1. Ru5CoNi2 (space group I4/mmm), at 8 GPa: r2SCAN change in volume -2.645 %